Computed values

When an In atom (bonded to 5 O; 3.30 Å from the defect) at an O vacancy holding two H (charge 0; as two H on metals; the missing O was bonded to 2 In, 1 Ga and 1 Zn; nearest metals Zn at 2.0 Å, Ga at 2.4 Å, In at 2.5 Å, In at 2.5 Å and Ga at 3.3 Å) in amorphous InGaZnO<sub>4</sub> with a low mass density of 4.75 g cm⁻³ is calculated with LAK on r2SCAN geometries (remark: such values missed their lab check, which had only other elements; a learned potential made the glass), the C_Q (e²qQ/h) of ¹¹⁵In is 200 MHz.